Simulation summary

Formula & Space group & System & Theory & Remark & Formation enthalpy [eV] \\
\hline
RhTa2C & R-3m & neutral missing rhodium atom (v_Rh), 28-atom cell, from the pure elements & PET-OMAD-S (machine-learned potential) & - & 2.76 \\
Ga3NiSr & I4mm & neutral missing gallium atom (v_Ga) (5-fold site), 25-atom cell, from the pure elements & WC & doubtful: it includes the strain energy of another functional's geometry & 1.60 \\
Mn2Cl2BrI & Cm & neutral bromine on the iodine site (Br_I), 24-atom cell, from the pure elements & vdW-DF-cx & doubtful: it includes the strain energy of another functional's geometry & -0.52 \\
CaAsP2 & P-1 & neutral missing phosphorus atom (v_P) (3-fold site), 32-atom cell, from the pure elements & DFT (LDA) & doubtful: it includes the strain energy of another functional's geometry & 1.91 \\
CuHf2Bi3 & P-4m2 & neutral Bi interstitial, 24-atom cell, from the pure elements & SG4 & doubtful: it includes the strain energy of another functional's geometry & 0.07 \\
CsCuCdSe2 & C2/m & neutral Cu vacancy, 30-atom cell, from the pure elements & MACE-MPA-0 (machine-learned potential) & - & 0.08 \\
SnPd6Ba2P & R-3m & neutral missing palladium atom (v_Pd), 30-atom cell, from the pure elements & DFT-r2SCAN & - & 1.07 \\
Cs5AuO2Se & P4/mmm & neutral Au-on-Se antisite, 36-atom cell, from the pure elements & DFT-r2SCAN & - & 3.32 \\
Ir2Al3 & P-3m1 & neutral Al interstitial, 45-atom cell, Al-rich & SCAN+rVV10 & doubtful: it includes the strain energy of another functional's geometry & -1.42 \\
Zn4Rh3Mn & P4/mmm & neutral missing manganese atom (v_Mn), 32-atom cell, from the pure elements & DFT-r2SCAN & - & 0.79 \\
Au2Ag & I41/amd & neutral Ag-on-Au antisite (next to 4 Ag and 8 Au), 24-atom cell, Au-rich & r2SCAN+SOC & doubtful: it includes the strain energy of another functional's geometry & 0.10 \\
In3AgAs2S2 & P-4m2 & neutral missing indium atom (v_In) (next to 4 As), 32-atom cell, from the pure elements & DFT-r2SCAN & doubtful & 3.69 \\